Calculated properties

Compound & Symmetry & Functional & net spin moment [μ_B/atom] \\
\hline
W3Se5S & Cmc21 & r2SCAN meta-GGA & 0.0 \\
Si25C23 & P3m1 & r2SCAN meta-GGA & 0.0 \\
V$_{2}$Ni$_{2}$Pt & Immm & r2SCAN meta-GGA & 0.0 \\
Na7Y2(P3O10)(P2O7)2 & P2/c & r2SCAN meta-GGA & 0.0 \\